r2SCAN broken-symmetry total energies run on NV⁻ center with Ge at the cap site in 3C-SiC containing 1.8% ¹³C and 1.8% ²⁹Si under (+1, +1, 0)% strain finished: zero-spin state above the triplet = 0.17 eV
r2SCAN broken-symmetry total energies run on NV⁻ center in diamond with three Si atoms at side sites under (+0.8, +0.8, 0)% strain and with isotopic abundances of 0.7% ¹³C and 10% ²⁹Si finished: zero-spin state above the triplet = 0.26 eV
r2SCAN with broken-symmetry determinants run on OV⁰ (Ge+Ge+Ge cap) in 3C-SiC at strain ε = (+1, +1, +1.2)% finished: zero-spin state above the triplet = 0.20 eV